Calculated properties

With transition-state theory on r2SCAN+rVV10, we obtain for (1,3-cyclohexadiene)(methylcyclopentadienyl)iridium adsorbed on methylated amorphous SiO2 (a model of SiOCH), with 2.8 Si-CH3 and 1.4 OH per nm² (1.45 nm² cell) (remark: not checked against measurements; one patch of a glass that a learned potential made; the slab may have a lower form) an activation energy for molecular desorption from the Arrhenius equation at 250 °C of 0.69 eV, a log10 of the prefactor of molecular desorption in s⁻¹ at 250 °C of 17.8, a log10(k_des/s⁻¹) for molecular desorption at 150 °C of 9.6, a log10(k_des/s⁻¹) for molecular desorption at 250 °C of 11.1, a log10(k_des/s⁻¹) for molecular desorption at 350 °C of 12.2 and a log10(k_des/s⁻¹) for molecular desorption at 450 °C of 12.9. Calculations on the reaction O-H* + HfCpCl3 → O-Hf(C5H5)Cl2* + HCl (HfCpCl3 = trichloro(cyclopentadienyl)hafnium) at a full inhibitor layer of aniline (bound by aniline + OH* → C6H6N* + H2O; 4.2 per nm²) on amorphous HfO2 with 6.7×10¹⁴ OH/cm² (1.19 nm² periodic slab model) with r2SCAN+rVV10 (remark: not checked against measurements; a higher saddle may lie on the way; from a constrained structure, not a true saddle; one patch of a glass that a learned potential made; the products lie above the transition state) yield a ΔE‡ relative to the separated reactants of 1.91 eV and a transition-state energy difference between the inhibited and uninhibited surfaces (inhibited − uninhibited, each at its best site) of 3.12 eV. With transition-state theory on optB88-vdW//r2SCAN+rVV10, we obtain for the reaction Ru(EtCp)2 → C14H17Ru* + H* (by C-H scission; Ru(EtCp)2 = bis(ethylcyclopentadienyl)ruthenium) at a full inhibitor layer of (dimethylamino)dimethyl(octyl)silane (bound by SiMe2(nOct)(NMe2) → SiC12H28N* + ½ H2; 1.9 per nm²), less one molecule per cell, on clean Ru(0001) (lateral cell area 1.57 nm², under 10 Pa of gas) (remark: not checked against measurements; assumes that the H is carried off; the reference layer relaxed to a lower form; with estimated vibrations) a log10(r_net / s⁻¹) per site at 150 °C, competing reactions neglected of 1.8, a log10(r_net / s⁻¹) per site at 250 °C, competing reactions neglected of 2.1 and a log10(r_net / s⁻¹) per site at 350 °C, competing reactions neglected of 1.6. With transition-state theory on r2SCAN+rVV10, we obtain for the reaction [C6H6N]* + WCl5 → Cl* + [C6H6N]WCl4 at a full inhibitor layer of aniline (bound by aniline → C6H6N* + ½ H2; 4.5 per nm²) on bare TiN(100) (1.78 nm² cell, gas at 10 Pa) (remark: not checked against measurements; from a constrained structure, not a true saddle; the top may be a constrained point on the way into the layer; with estimated vibrations) a lg of the reactive collision probability at the surface at 400 °C of -13.6. Calculations on the reaction Ru(tmm)(CO)3 → Ru(tmm)(CO)2* + CO* (Ru(tmm)(CO)3 = tricarbonyl(trimethylenemethane)ruthenium) on clean Cu(100) (1.01 nm² periodic slab model) with rev-vdW-DF2//r2SCAN+rVV10 (remark: not checked against measurements) yield an E(adsorbed products) − E(separated reactants), with the surface annealed of -1.47 eV. Calculations on the reaction [C4H9S]* + HfCpCl3 → Cl* + [C4H9S]Hf(C5H5)Cl2 (HfCpCl3 = trichloro(cyclopentadienyl)hafnium) at a full inhibitor layer of butanethiol (bound by BuSH → C4H9S* + ½ H2; 6.1 per nm²) on bare W(110) (1.48 nm² cell) with r2SCAN+rVV10 (remark: not checked against measurements; an inhibitor lifts off the surface, over an unknown barrier; includes a rearrangement of the surface; the top may be a constrained point on the way into the layer) yield a ΔE‡ relative to the separated reactants of 2.65 eV. Calculations on (benzene)(1,3-cyclohexadiene)ruthenium adsorbed on OH/NH-covered β-Si3N4(0001), with 6.0 OH nm⁻² and 6.0 NH nm⁻² (1.50 nm² periodic slab model) with r2SCAN+rVV10 (remark: not checked against measurements; the slab has a lower form) yield an E_ads of the molecule (negative = bound) of -0.77 eV.